Computed values

Crystal & Space group & Theory & Valence-band separation Ev1 − Ev2 [eV] \\
\hline
Na₄P₂S₆ & C2/m, monoclinic & DFT (r2SCAN) & 0.19 \\
C₂H₄N₈O₂Zn & C2/c, monoclinic & r²SCAN+rVV10 & 0.00 \\
C₃₀H₂₈S₂ & P-1, triclinic & r²SCAN+rVV10 & 0.75 \\
FrAl₂F₇ & P2/m, monoclinic & DFT (r2SCAN) & 0.11 \\
RbCaF3 & Pm-3m & DFT (r2SCAN) & 0.00 \\
BaZn₂(BO₃)₂ & P-1, triclinic & DFT (r2SCAN) & 0.17 \\
BaZnOS & Pca2₁, orthorhombic & DFT (r2SCAN) & 0.00 \\
KLi₂Br₃ & Immm, orthorhombic & r²SCAN+rVV10 & 0.18 \\
C₁₂H₁₉O₄P & P2₁, monoclinic & r²SCAN+rVV10 & 0.00 \\
C₃H₇N₂O₄PS & P2₁/c, monoclinic & r²SCAN+rVV10 & 0.00 \\
NdYBr₃ & C2/m, monoclinic & r²SCAN+rVV10 & 0.14 \\
Rb2BeGeO4 & Fddd & DFT (r2SCAN) & 0.00 \\
RbNbOCl₄ & C2, monoclinic & r²SCAN+rVV10 & 0.00 \\
SmInSnBr₆ & P312, trigonal & r²SCAN+rVV10 & 1.10 \\
LaCuSnS₃ & Cmcm, orthorhombic & DFT (r2SCAN) & 0.04 \\
ScSbO3 & C2/c & DFT (r2SCAN) & 0.00 \\